First-principles data

We ran r2SCAN + Kubo-Greenwood on PBEsol geometries on Cl randomly substituted for Ni in nickel monoaluminide (NiAl) [Pm$\bar{3}$m, #221] (2.8 defects per 100 lattice sites, i.e. 6% of the Ni sublattice, static lattice, directionally averaged) and found that its residual resistivity ρ$_0$ is 46.8 micro-ohm cm and its ratio of residual resistivity ρ$_0$ to defect content is 17 μΩ cm per % of sites. We ran HSE06-D3(BJ)//r2SCAN+rVV10 on the reaction Zn(CH3COO)* + F* → Zn vacancy + ZnF(CH3COO)(g) at a top Zn atom (originally bonded to 5 F) on ZnF2(110) (1.65 nm² cell) (remark: not checked against measurements) and found that its desorption energy of the etching product is 4.02 eV. When the gas-phase ligand exchange GeCl(CH3)3 + Al(CH3)3 → Ge(CH3)4 + Al(CH3)2Cl is calculated with ωB97M-V//ωB97X-D3(BJ) (remark: not checked against measurements), the ΔH‡(298 K) relative to separated reactants on the singlet surface is 60.0 kJ mol⁻¹. When a free-standing 0.83 nm diameter [100] nanowire of OsAl [Pm-3m] (12 atoms per repeat, as Al6Os6, 300 K, current along the wire) is calculated with PBEsol on rescaled r2SCAN geometries (remark: not checked against measurements; functionals differ widely on its moments; its moments gain little, and may vanish with more k-points), the ballistic conductance at E − E$_F$ = -0.2 eV is 9.13 G₀, the ballistic conductance at E − E$_F$ = -0.1 eV is 10.6 G₀, the ballistic conductance at E − E$_F$ = +0.1 eV is 8.26 G₀ and the ballistic conductance at E − E$_F$ = +0.2 eV is 7.48 G₀. When the complex formed by a S substitutional on O and a Fe substitutional on Ga in monoclinic gallium(III) oxide (most stable geometry for each charge state) is calculated with DFT-HSE06 (remark: the supercell may bias an open shell's anisotropy; not checked against measurements), the change in charged-state formation energy at E$_F$ = VBM, q = +2, hydrostatic ΔV/V = -1.5% is 208 meV, the change in charged-state formation energy at E$_F$ = VBM, q = +2, hydrostatic ΔV/V = +1.5% is -208 meV, the formation enthalpy change of the defect in charge state +2 with -2% equibiaxial strain in the (001) plane, Fermi energy at the valence-band edge is 262 meV, the formation enthalpy change of the defect in charge state +2 with +2% equibiaxial strain in the (001) plane, Fermi energy at the valence-band edge is -61 meV, the formation energy relative to the unstrained crystal at -1% strain under [100] uniaxial stress, charge +2, Fermi energy at the valence band edge is -26 meV and the formation energy relative to the unstrained crystal at +1% strain under [100] uniaxial stress, charge +2, Fermi energy at the valence band edge is 31 meV. When a Hf atom (bonded to 4 N, and to P of the surface) of intact adsorbed Hf(NMe2)4 on clean InP(110) surface (surface coverage 0.68 nm⁻²) is calculated with PBEsol ΔSCF on r2SCAN+rVV10 geometries (remark: not checked against measurements; less sure for a transition metal in a compound), the ΔBE(Hf 4f7/2) vs. Hf bound to 4 N in Hf(NMe2)4(g) is 0.53 eV. We ran DFT-r2SCAN on rhodium metal (Rh) [Fm$\bar{3}$m, #225] (fully relaxed (001)[110] shear deformation) (remark: past the first instability in r2SCAN) and found that its stiffness of the softest long-wavelength acoustic mode at a shear strain of 14% is 28.0 GPa and its stiffness of the softest long-wavelength acoustic mode at a shear strain of 17.5% is -0.1 GPa. When an N vacancy with added O (charge -1; 1.4 Å into the GaN from the interface at the Ga face (0001) of GaN; nearest its centre are O at 0.0 Å, Ga at 1.9 Å and Ga at 1.9 Å) in a stack of SiO2 on the polar faces of GaN is calculated with PBEsol on HSE06 geometries (remark: atoms' shifts narrowly missed their lab check; one small model of the interface), the mean initial-state Ga 2p core-level shift (CLS) in binding energy due to the defect for 2 atoms at 1.9 Å from its centre (lower in value of 2 inequivalent sets there) is -0.25 eV, the defect-induced Ga 2p XPS binding energy shift in the initial-state approximation for the one atom of the higher-valued of 2 types located 1.9 Å from the center of the defect is -0.16 eV, the defect-induced initial-state Ga 2p CLS of a single atom at 2.6 Å from the centre of the defect is -1.67 eV, the defect-induced initial-state N 1s CLS of a single atom at 2.9 Å from the centre of the defect is -0.32 eV, the initial-state ΔBE(N 1s) due to the defect (avg. of 3 atoms, 3.0 Å from defect center) is -0.27 eV and the defect-induced initial-state O 1s CLS of a single atom at 3.1 Å from the centre of the defect is -0.35 eV. We ran r2SCAN on r2SCAN+rVV10 geometries on a C atom (bonded to H, N and C; one of 2 alike) of intact adsorbed pyridine on bare hexagonal La$_2$O$_3$(0001) surface (surface coverage 0.83 nm⁻²) and found that its Bader atomic charge q(C) in the electronic ground state is 0.54 e. When an In atom (bonded to 6 O; 2.78 Å from the defect) at an O vacancy (charge +2; the missing O was bonded to 4 In; nearest metals In at 2.2 Å, In at 2.6 Å, In at 2.7 Å, In at 2.8 Å and In at 3.6 Å) in amorphous In$_2$O$_3$ (a-In$_2$O$_3$) is calculated with DFT-r2SCAN (remark: such values missed their lab check, which had only other elements; a learned potential made the glass; includes a lasting rearrangement of the glass), the ¹¹⁵In NMR quadrupolar coupling parameter C_Q is 183 MHz and the electric-field-gradient (EFG) asymmetry η is 0.35. When the complex formed by a Cu interstitial and a Si substitutional on Hf in monoclinic hafnia (charge +1, atom: O with 1 Si at 1.89 Å, 1 Cu at 2.05 Å and 2 Hf at 2.19 to 2.39 Å, 1.9 Å from the defect) is calculated with PBEsol ΔSCF on r2SCAN geometries (remark: such values missed their lab check), the O 1s BE shift referenced to the same crystallographic site in the pristine host is 0.56 eV and the O 1s core-level binding energy shift relative to the average over O sites in the perfect crystal is 0.33 eV. We ran transition-state theory on r2SCAN+rVV10 on a Mn adatom on Al(110) (remark: this method missed its lab check on barriers; the adatom is metastable, as it's lower once it enters or rearranges the surface; the prefactor is assumed, and may be tenfold off) and found that its exchange rate per path with a surface atom at 25 °C is 200000 s⁻¹, its exchange rate per path with a surface atom at 100 °C is 5.9e+06 s⁻¹, its exchange rate per path with a surface atom at 250 °C is 2.8e+08 s⁻¹ and its exchange rate per path with a surface atom at 400 °C is 2.4e+09 s⁻¹. When Fe-doped Σ3 (111)[1$\bar{1}$0] symmetric tilt grain boundary of fcc Cu (solute on the Cu site 2.1 Å away from the interface plane, boundary area of 0.66 nm² per solute atom) is calculated with DFT-r2SCAN (remark: this method missed its lab check), the E$_{seg}$ vs. substitutional solute in bulk Cu (E$_{seg}$ < 0: segregation favored) is 0.00 eV. When an additional gallium atom in the amorphous La$_2$Si$_2$O$_7$ matrix (charge q = +3, average of all cells) is calculated with DFT-r2SCAN (remark: a learned potential made the glass), the QTAIM charge of Ga at the transition state of migration is 1.90 e, the total magnetization at the diffusion saddle point is 0.0 μ_B, the first-neighbor distance of Ga at the saddle point for migration is 1.75 Å and the E$_{strain}$ of the glass (transition state of migration) is 6.92 eV. When the reaction Ir(MeCp)(cod)* → Ir(cyclo[C(CH2)CHCHCHCH])(cod)* + H* on Ir(111) precovered with 7.4 O per nm² (1.61 nm² cell, cod: 1,5-cyclooctadiene) is calculated with harmonic transition-state theory on rev-vdW-DF2 (remark: this method missed its lab check on clean surfaces' barriers; any barrier to entering the layer is left out; may be too fast, as any rise to the separated fragments isn't counted), the log10 of the reactive uptake coefficient at 300 °C, excluding site blocking by the layer is -3.1. We ran r2SCAN with semicore states on an O atom (bonded to 4 Zn at 1.93 to 2.02 Å) in amorphous gallium-zinc oxide (1:5 Ga:Zn) (non-defective cell, melt-quench realization 5) (remark: such values missed their lab check; a learned potential made the glass) and found that its ¹⁷O quadrupole coupling C_Q (eQV_zz/h) is 1.91 MHz. We ran r2SCAN on r2SCAN+rVV10 geometries on a surface Si atom (bonded to 4 O, and to C of the adsorbate; 2.9 Å below the adsorbate-free surface's top heavy atom) beside intact adsorbed 1,3-dimethylimidazol-2-ylidene on amorphous SiO$_2$ surface at a coverage of 4.1 F atoms per nm² (surface coverage 0.69 nm⁻²) (remark: one small patch, and a learned potential made the glass; the surface is metastable, as it has a lower form) and found that its Bader atomic charge q(Si) in the electronic ground state is 3.19 e and its QTAIM charge of Si in the presence of the core hole, including the hole's charge is 3.19 e. When Sn_5/H:Si(100)-(2×1), each dimer atom singly H-capped is calculated with r2SCAN+rVV10 (remark: this method missed its lab check; reactions weren't searched for, so a lower one may exist), the energy difference E(surface bonds broken) − E(lowest intact form) is -0.56 eV. We ran r2SCAN on r2SCAN+rVV10 geometries on 2H-WSe$_2$ (space group P63/mmc) with Cl replacing 1% of the Se atoms (3.2×10²⁰ cm⁻³) (layered crystal in bulk form, neutral dopant superlattice, r2SCAN+rVV10 cell parameters of the undoped host, SOC excluded) (remark: the same calculation in HSE06 missed its lab check) and found that its rigid-band conductivity effective mass of the pure host at the same free-electron density is 0.544 mₑ and its bare plasma energy for the same number of electrons in the rigid bands of the undoped host is 0.904 eV. We ran HSE06 on r2SCAN geometries on wurtzite CdS (P63mc) with Al on 6.25% of the Cd sites (1.2×10²¹ cm⁻³) (periodic array of neutral dopants, at the undoped r2SCAN+rVV10 lattice, no spin-orbit coupling) (remark: not checked against measurements) and found that its doping-induced shift of the lowest sublevel of the split valence band edge is -0.579 eV, its Bloch spectral weight of the lowest level of the split VBM is 8 %, its valence band edge shift due to doping (second split component from the bottom) is -0.070 eV and its spectral weight of the second-lowest VBM-derived level is 81 %. We ran harmonic transition-state theory on RPBE//rev-vdW-DF2 on silicon-assisted abstraction RuCl2(CO)3* + Si* → RuCl(CO)3* + SiCl* on Ru(0001) precovered with 12.6 Si per nm² (1.59 nm² cell) (remark: the surface itself rearranges; an adsorbed state may be short-lived; it may split as it lands; the layer has a lower arrangement that the search missed; the barrier may be far too high, as the path may not begin at the reactant's lowest pose; the search may have missed a lower arrangement of the layer; may be too fast, as any rise to the separated fragments isn't counted) and found that its log10 k$_{fwd}$ (s⁻¹ per site, unit coverages) at 200 °C is 2.2, its log10 k$_{fwd}$ (s⁻¹ per site, unit coverages) at 300 °C is 3.9 and its log10 k$_{fwd}$ (s⁻¹ per site, unit coverages) at 400 °C is 5.2. We ran PBEsol on r2SCAN geometries on V migration by the vacancy mechanism in Ti3SiC2 [P63/mmc] (on Si's site, paired with a vacancy of Si) and found that its local magnetic moment on V in the most stable configuration is 0 μ_B. We ran TASK on r2SCAN geometries on diamond (Fd-3m) with Sn on 1.56% of the C sites (2.8×10²¹ cm⁻³) (periodic array of neutral dopants, at the undoped r2SCAN lattice, no spin-orbit coupling) (remark: not checked against measurements) and found that its host-core-aligned shift of the valence band maximum (VBM) with doping is 0.524 eV, its fraction of spectral weight preserved at the valence band edge is 69 %, its Sn character at the top of the valence band is 13 %, its energy shift of the bottom of the conduction band on doping, with the cores of the host atoms lined up is -0.020 eV, its unfolded weight at the conduction band edge E$_c$ is 91 % and its proportion of the CBM wavefunction residing on Sn is 3.8 %. We ran PW6B95-D3(BJ)//ωB97X-D3(BJ) on the gas-phase ligand exchange WOF4 + SiH3N(CH3)2 → WO(N(CH3)2)F3 + SiH3F (remark: not checked against measurements) and found that its enthalpy change of the reaction at 298 K is -58.2 kJ mol⁻¹. We ran DD-RSH-CAM on a Pd interstitial in α-quartz germania [P3$_1$21, #152] (remark: a lower state may be missing; this method missed its lab check on levels) and found that its zero-phonon line for electron capture in charge state +2 is 5.28 eV, its Franck-Condon shift d$_{FC}$ for capture of an electron by a center of charge +2 is 1.69 eV, its average phonon energy ⟨ħω⟩ for electron trapping at a defect of charge +2 is 55 meV, its configuration-coordinate crossing-point barrier for electron capture by the +2 charge state is 1.92 eV, its photoluminescence peak energy for radiative recombination of a conduction-band electron with the defect in charge state +2 is 3.60 eV and its emission FWHM at 300 K for electron capture in charge state +2 is 0.81 eV. We ran r2SCAN ΔSCF on the complex formed by a Zr vacancy defect and a Ta substitutional on Hf in HZO (HfZrO$_4$) [Pc, #7] (polar orthorhombic phase, Hf and Zr in alternate (001) planes, charge -3, atom: O with 1 Hf at 1.97 Å and 1 Zr at 1.97 Å, 2.2 Å from the defect) (remark: such values missed their lab check) and found that its O 1s BE shift referenced to the same crystallographic site in the pristine host is -1.28 eV, its O 1s core-level binding energy shift relative to the average over O sites in the perfect crystal is -1.50 eV, its initial-state contribution to the O 1s core-level shift relative to the same site in the perfect crystal is -1.17 eV and its final-state term of the O 1s CLS (referenced to the equivalent site in the defect-free bulk) is -0.11 eV. We ran ωB97M-V/SMD//B3LYP-D4 on the aluminum silicate model compound Si(OH)$_3$-OAl(OH)$_2$(H$_2$O) undergoing Si–O rupture through acidic hydrolysis with H$_3$O⁺ in aqueous medium (3 additional explicit H₂O, etchant at 1 mol L⁻¹, associative reaction path) (remark: this method missed its lab check; the metal has fewer neighbors than in many solids, so may react far more easily than its film; the metal may hold too few waters; forms with a further bridge, which can be much lower, were left out) and found that its free energy of activation ΔG$_{act}$ (25 °C, max. rise from reactants or any prior minimum) is 72.8 kJ mol⁻¹ and its log10 of the per-bond transition state theory rate in s⁻¹ at 25 °C in 1 M etchant is 0.0. When an O interstitial in Zn$_4$SeS$_3$ [P$\bar{4}$3m, #215] (ordered alloy) is calculated with r2SCAN with HSE06 band edges (remark: a lower state may be missing), the max. stable charge state q is 1 e and the lower limit of the stable charge states is -2 e. We ran HSE06 on r2SCAN geometries on the metal atom (of those within 4 Å) whose 1s level changes most at interstitial H (charge +1) in amorphous indium-gallium oxide (1:1 In:Ga) (remark: such values missed their lab check; a learned potential made the glass; some sites include a lasting rearrangement of the glass) and found that its average absolute value of e²qQ/h (C_Q) for ⁷¹Ga at 13 such sites occupied by gallium is 17.9 MHz, its smallest absolute ⁷¹Ga NQCC (C_Q) across 13 sites where that atom is Ga is 7.3 MHz, its largest magnitude of the ⁷¹Ga quadrupole coupling constant C_Q over 13 sites where the metal is Ga is 30.9 MHz, its site-to-site variation (1σ) in the magnitude of the ⁷¹Ga nuclear quadrupole coupling constant C_Q among 13 gallium sites is 6.5 MHz, its mean ⁷¹Ga NQCC magnitude C_Q, averaged over the 8 sites bonded to 4 O is 17.8 MHz and its mean ⁷¹Ga NQCC magnitude C_Q, averaged over the 5 sites bonded to 5 O is 18.0 MHz. When the third transition state in the aqueous cleavage of the Si-O bond of SiF3-OSi(OSiH3)3 (a cluster model of SiO2) by water (helped by H3PO4) (3 further explicit waters, etchant at 1 mol/L, associative path; at this point: 2 H transfers) is calculated with ωB97M-V/SMD//B3LYP-D4, the Si(central)–O(leaving) Wiberg index is 0.45, the IAO atomic charge at the Si centre is 2.02 e and the partial charge on the leaving oxygen from intrinsic atomic orbital analysis is -0.91 e. We ran PBE0-D3(BJ)//ωB97X-D3(BJ) on the gas-phase ligand exchange GeH3CH2CH3 + Zn(C2H5)2 → GeH2(CH2CH3)2 + ZnH(C2H5) (remark: not checked against measurements) and found that its enthalpy change of the reaction at 298 K is -12.7 kJ mol⁻¹. We ran DFT-r2SCAN on an O atom (bonded to 3 Ga; 2.57 Å from the defect) at interstitial H (charge -1; as H on metal; nearest metals Ga at 1.5 Å, Ga at 2.5 Å, Ga at 2.8 Å, Ga at 3.0 Å and Ga at 3.1 Å) in amorphous gallium-zinc oxide (2:1 Ga:Zn) (remark: not checked against measurements; a learned potential made the glass; usually not the lowest form at this charge; without the cell's charged background, about 0.2 eV higher per unit of positive charge; with the core hole its sign may differ) and found that its initial-state contribution to the O 1s binding energy shift from the average over O atoms in the defect-free film is 0.50 eV and its ΔE$_B$(O 1s, initial state) with respect to the same site in the defect-free cell is -0.04 eV.